Simulation summary

According to r²SCAN, MgCu2SnS4 in I-42m has a length of lattice vector a of 5.518 Å, a cell parameter along the c axis of 10.81 Å, a calculated density of 4.019 g/cc and a mean distance to the closest neighbouring atom of 2.342 Å.
At the r²SCAN level, rhombohedral Hf<sub>3</sub>Mo<sub>2</sub>C<sub>2</sub>N<sub>3</sub> in R3m, rhombohedral (at 5 GPa) shows a length of lattice vector a of 3.212 Å, a cell parameter along the c axis of 37.77 Å, a calculated density of 11.71 g/cc and a mean distance to the closest neighbouring atom of 2.186 Å.